{"formula": "monoclinic InNiSr3O6", "sg": "No. 15", "xc": "r2SCAN+U", "net magnetic moment μ [μ_B/atom]": 0.1}
{"formula": "NiSeO3", "sg": "C2/m", "xc": "r2SCAN+U+rVV10", "net magnetic moment μ [μ_B/atom]": 0.0}